DFT results

r2SCAN+rVV10 gives Ag2SiTe3 (space group Cc) a main component V_zz of the EFG tensor at Si of -2.44 ×10²¹ V/m² and an asymmetry parameter η of the Si EFG tensor of 0.82.

r2SCAN+rVV10 predicts that AgK2Br3 (space group Pnma) has a formation energy of -1.46 eV atom⁻¹.

r2SCAN gives ZnPd2Sc4 (space group R-3m) an ε″ (interband, 0.5 eV) of 97, an ε″ (interband, 0.75 eV) of 57, an ε″ (interband, 1 eV) of 35, an ε″ (interband, 1.25 eV) of 21, an ε″ (interband, 1.5 eV) of 13 and an ε″ (interband, 2 eV) of 8.8.

r2SCAN gives ScY2CaS4 (space group P2/m) a bare conduction-electron plasma energy E_p of 4.96 eV, a minimum unscreened plasma energy over polarizations of 4.68 eV, a lowest plasmon excitation energy of 2.57 eV, an optical transparency window width ΔE above the plasmon of 1.15 eV, a localized surface plasmon resonance quality factor −ε_1/ε_2 at 633 nm of 2.4 and a solar energy absorption of an opaque layer of 33 %.

r2SCAN+U predicts that BiVO(PO4) (space group P-1) has an elastic stiffness C11 of 132 GPa, an elastic stiffness C12 of 48.3 GPa, an elastic stiffness C13 of 55.8 GPa, an elastic stiffness C22 of 185 GPa, an elastic stiffness C23 of 40.6 GPa and an elastic stiffness C33 of 147 GPa.

r2SCAN gives ZrSc2N2 (space group R-3m) a lightness in the CIE L*a*b* color space of 77, a CIELAB red-green coordinate a* of 0.00, a color parameter b* of 6 and a chroma in the CIE L*a*b* colour space of 6.

r2SCAN gives YGeF7 (space group P21/c) a number of 2p electrons per fluorine atom in filled states of 5.6 and a centre of gravity of the occupied F 2p states with respect to the top of the valence band of -1.67 eV.

r2SCAN gives SnCoCuS4 (space group Imma) a dE_g/dP of 0.1 meV/GPa, a theoretical band-gap deformation potential dE_g/d ln V of -0.01 eV, a theoretical slope of the minimum direct gap vs. ln(V/V_0) of -1.25 eV and a bulk modulus B of 95.8 GPa.

r2SCAN gives YSr2NaF8 (space group I-4m2) an n-type DOS effective mass of 0.55 m_0, an effective density of states for electrons at T = 300 K of 1e+19 cm^-3, a CB1–CB2 separation of 0.62 eV, a hole mass of 3.8 m_0, a valence band DOS mass of 4.2 m_0 and an effective density of states in the valence band at 300 K of 2.1e+20 cm^-3.

r2SCAN predicts that NbNa7P4 (space group Pmn21) has a volume of 22.2 A^3/atom.

r2SCAN+rVV10 gives SnCa2As2 (space group P4/mbm) a volume of 24.3 A^3/atom.

HSE06 gives Cu3V4Se8 (space group Cm) a theoretical band-gap energy of 0.00 eV.

r2SCAN+U gives MnF2 (space group Pa-3) a number of 3d electrons per manganese atom in filled states of 5.1, a centre of gravity of the occupied Mn 3d states with respect to the top of the valence band of -1.96 eV, a number of 2p electrons per fluorine atom in filled states of 5.8 and a centre of gravity of the occupied F 2p states with respect to the top of the valence band of -4.60 eV.

r2SCAN predicts that MgLa2Si3 (space group Fmmm) has a lightness in the CIE L*a*b* color space of 72, a CIELAB red-green coordinate a* of 1, a color parameter b* of -1 and a chroma in the CIE L*a*b* colour space of 1.

r2SCAN predicts that GaCuTa (space group I4/mmm) has a ρλ along the worst axis of 15.5 ×10⁻¹⁶ Ω m².

r2SCAN gives PdZn2F8 (space group C2/m) a ⟨q_Bader⟩(Zn) of 1.56 e, a ⟨q_Bader⟩(Pd) of 1.92 e and a ⟨q_Bader⟩(F) of -0.63 e.